Calculated properties

Compound	Symmetry	Functional	L* value	CIELAB red-green coordinate a*	CIELAB yellow-blue coordinate b*	Metric chroma C*_ab
TiVAl6	No. 123	r²SCAN	78	-2	5	5
Sr2GeSi2	C2/m	r²SCAN	70	-1	-1	1
Rh4Pd	No. 71	r²SCAN	92	0.00	3	3
La2Cu3Zn6	P-62m	r²SCAN	84	0.00	5	5
BaSr2CaRh	P4/mmm	r²SCAN	74	2	-7	7
LiO2	No. 71	r²SCAN	59	-1	-2	2
Ca4Ir8As7	P21/m	r²SCAN	74	-1	3	3
Ba2InTiO6	No. 225	r²SCAN	34	0.00	-8	8
Sc2HfCo2	No. 15	r²SCAN	80	-2	5	5
YAgZn10	No. 47	r²SCAN	83	-2	-2	2
Pt2RhGe	No. 123	r²SCAN	84	-2	2	3
Sc4Pd2Zn5	No. 10	r²SCAN	79	5	9	10